Simulation summary

Crystal	Space group	System	Theory	Result
cesium hexachloroniobate(V)	R-3	under 6 GPa pressure	DFT-PBEsol	lowest zone-center optical phonon frequency (negative if imaginary) 79.04 cm-1
CuAgCdSnS2Te2	C2	-	HISS	V/N 27.0 A^3/atom